Simulation summary

DFT (PBEsol) gives AlAs$_{4}$B$_{3}$ [R3m, No. 160] (under 8 GPa) (remark: without LO-TO splitting) a top zone-centre optical mode of 714 1/cm.
PET-OMat-S (machine-learned potential) predicts that InPSc$_{2}$ [C2/m, No. 12] has a cell volume per atom of 22.1 Å³ per atom.
hybrid DFT (HSE06) gives AsCuTe [Pmn2$_{1}$, No. 31] (remark: doubtful: it includes the strain energy of another functional's geometry) a formation energy of 0.08 eV atom⁻¹.
PET-OMat-S (machine-learned potential) predicts that Rb6Au4BrCl [I4/mmm] has a cell volume per atom of 36.3 Å³ per atom.
EAM (force field) gives TaW$_{7}$ [P4/mmm, No. 123] a C$_{44}$ of 150.2 GPa, a Hill-averaged Poisson ratio of 0.288, an aggregate compressional wave velocity V$_{P}$ of 5.068 km/s, a polycrystalline transverse sound velocity of 2.763 km/s and a θ$_{D}$ from elastic constants of 363.8 K.
DFT (r2SCAN) predicts that CdO$_{8}$Sn$_{3}$Zn [Cm, No. 8] (+1% [010] uniaxial strain) has a static k value of 11.0.
Stillinger-Weber (force field) predicts that S$_{3}$SeZn$_{4}$ [Amm2, No. 38] has a cell volume per atom of 20.8 Å³ per atom.
PET-OMAD-S (machine-learned potential) predicts that SrRh2GeP [I4mm] has a bulk modulus B$_{0}$ of 73 GPa.